First-principles data

According to HSE06 on r2SCAN+rVV10 geometries, a slab model of the orthorhombic Pca21 ZrO2 (101) surface (free-standing, 8 cation layers) (polar axis c, with 1 × (O²⁻ added on the positive face and O²⁻ taken off on the negative face) per 37 Å² cell) (remark: not checked against measurements) has an energy of the crystal that it was cut from relative to the bulk monoclinic (P21/c) phase of 62.7 meV per cation, a vacuum level at the polarization's positive face minus that at its negative face of 1.34 eV and a change in ionisation energy from the bare film (from the bulk band edge, mean of both faces) of -0.72 eV.